{"formula": "bare, unpassivated (0001) surface of the α polymorph of Al2O3", "case": "surface Al atom (bonded to 3 O, and to C of the adsorbate; 0.4 Å above the adsorbate-free surface's top heavy atom; one of 2 alike) beside intact adsorbed AlMe2Cl, at a coverage of 0.73/nm²", "xc": "PBEsol ΔSCF on r2SCAN+rVV10 geometries", "remark": "its lab check passed, but had no case like this; its calibration, in a metal, may not carry over", "EB(Al 2p3/2) (adsorbate-free surface E_vac = 0, calibrated to one experimental line) [eV]": 78.79}
{"formula": "clean (110)-oriented NiAl surface", "case": "surface Al atom (bonded to 6 Ni and 2 Al, and to F and C of the adsorbate; 0.5 Å above the adsorbate-free surface's top heavy atom) beside reacted CF (split into C (on Al and Ni) and F (on Al)), at a coverage of 1.08/nm²", "xc": "PBEsol ΔSCF on r2SCAN+rVV10 geometries", "remark": "its lab check passed, but had no case like this; its calibration, in a metal, may not carry over; other products may be lower", "Al 2p3/2 binding energy (referenced to the Fermi level, calibrated to one measured line) [eV]": 72.82}
{"formula": "clean (10-10)-oriented AlN surface", "case": "surface Al atom (bonded to 3 N, and to O of the adsorbate; 0.1 Å above the adsorbate-free surface's top heavy atom) beside intact adsorbed CO2, at a coverage of 1.08/nm²", "xc": "HSE06 ΔSCF on r2SCAN+rVV10 geometries", "remark": "its lab check passed, but had no case like this; its calibration, in a metal, may not carry over", "EB(Al 2p3/2) (adsorbate-free surface E_vac = 0, calibrated to one experimental line) [eV]": 78.32}
{"formula": "bare RuAl(110)", "case": "surface Al atom (bonded to 6 Ru and 4 Al, and to Cl and W of the adsorbate; level with the adsorbate-free surface's top heavy atom) beside reacted WOCl4 (split into Cl3OW (on Al and Ru) and Cl (on Al and Ru)), coverage 1.00 per nm²", "xc": "PBEsol ΔSCF on r2SCAN+rVV10 geometries", "remark": "its lab check passed, but had no case like this; its calibration, in a metal, may not carry over; other products may be lower", "Al 2p3/2 binding energy (referenced to the Fermi level, calibrated to one measured line) [eV]": 72.41}